DFT results

Formula, Space group, Functional, Result
ScPt3Zn2, P-3m1, r²SCAN, mean Sc Bader volume 9.2 Å^3; mean Pt Bader volume 20.3 Å^3; mean Zn Bader volume 10.8 Å^3
V₂O₃(OH)₂, #12, r2SCAN+U+rVV10, mean V Bader volume 7.0 Å^3; mean O Bader volume 13.7 Å^3; mean H Bader volume 1.4 Å^3
Rh₄Ir₃Zn, #12, r²SCAN, mean Rh Bader volume 13.7 Å^3; mean Ir Bader volume 15.3 Å^3; mean Zn Bader volume 10.1 Å^3
Rb2PaNpSe4, P2/m, r2SCAN+rVV10, mean Rb Bader volume 28.1 Å^3; mean Pa Bader volume 22.7 Å^3; mean Np Bader volume 22.8 Å^3; mean Se Bader volume 36.8 Å^3
Mg3Ga2Se6, R3, r2SCAN+rVV10, mean Mg Bader volume 6.7 Å^3; mean Ga Bader volume 14.8 Å^3; mean Se Bader volume 39.5 Å^3
RbLiBr₂, #63, r2SCAN+rVV10, mean Rb Bader volume 28.6 Å^3; mean Li Bader volume 3.8 Å^3; mean Br Bader volume 45.1 Å^3
LaFe₆Si₆, #191, r²SCAN, mean La Bader volume 17.7 Å^3; mean Fe Bader volume 11.5 Å^3; mean Si Bader volume 14.9 Å^3
Ti₃Co, #121, r²SCAN, mean Ti Bader volume 13.2 Å^3; mean Co Bader volume 21.2 Å^3
Zn₂GaPN₄, #82, r²SCAN, mean Zn Bader volume 10.3 Å^3; mean Ga Bader volume 8.9 Å^3; mean P Bader volume 3.6 Å^3; mean N Bader volume 12.9 Å^3
Ca4CuAgN2, Amm2, r²SCAN, mean Ca Bader volume 14.1 Å^3; mean Cu Bader volume 27.8 Å^3; mean Ag Bader volume 31.4 Å^3; mean N Bader volume 20.7 Å^3
Nb₆TeSe₂, #12, r2SCAN+rVV10, mean Nb Bader volume 16.8 Å^3; mean Te Bader volume 30.2 Å^3; mean Se Bader volume 25.0 Å^3
Rh₄Pd₅Si₄, #87, r²SCAN, mean Rh Bader volume 15.4 Å^3; mean Pd Bader volume 15.6 Å^3; mean Si Bader volume 10.1 Å^3
TlAg₂PO₄, #23, r²SCAN, mean Tl Bader volume 24.2 Å^3; mean Ag Bader volume 18.5 Å^3; mean P Bader volume 2.9 Å^3; mean O Bader volume 13.6 Å^3
KPb2, P63/mmc, r²SCAN, mean K Bader volume 23.9 Å^3; mean Pb Bader volume 40.9 Å^3
Mg2Zn16Ga, R3m, r²SCAN, mean Mg Bader volume 7.2 Å^3; mean Zn Bader volume 16.2 Å^3; mean Ga Bader volume 18.8 Å^3
LaAcI₅, #11, r2SCAN+rVV10, mean La Bader volume 26.0 Å^3; mean Ac Bader volume 28.2 Å^3; mean I Bader volume 46.5 Å^3
AgGa₅, #123, r²SCAN, mean Ag Bader volume 18.3 Å^3; mean Ga Bader volume 17.3 Å^3
CuSn₂Sb₃, #9, r2SCAN+rVV10, mean Cu Bader volume 18.5 Å^3; mean Sn Bader volume 30.8 Å^3; mean Sb Bader volume 35.8 Å^3
MnZr₂Se₄, #12, r²SCAN, mean Mn Bader volume 12.2 Å^3; mean Zr Bader volume 14.2 Å^3; mean Se Bader volume 28.9 Å^3
Fe₅Rh₆Pt, #65, r²SCAN, mean Fe Bader volume 10.2 Å^3; mean Rh Bader volume 16.0 Å^3; mean Pt Bader volume 17.1 Å^3
Mg₂PdIn, #123, r²SCAN, mean Mg Bader volume 6.4 Å^3; mean Pd Bader volume 30.2 Å^3; mean In Bader volume 33.0 Å^3
CeMn₂Al₁₀, #63, r²SCAN, mean Ce Bader volume 20.8 Å^3; mean Mn Bader volume 20.7 Å^3; mean Al Bader volume 14.9 Å^3
Ca₂CuZn₂P₃, #194, r²SCAN, mean Ca Bader volume 13.2 Å^3; mean Cu Bader volume 15.8 Å^3; mean Zn Bader volume 14.0 Å^3; mean P Bader volume 26.5 Å^3
Hf₂V₃Si₄, #14, r²SCAN, mean Hf Bader volume 13.7 Å^3; mean V Bader volume 10.7 Å^3; mean Si Bader volume 17.9 Å^3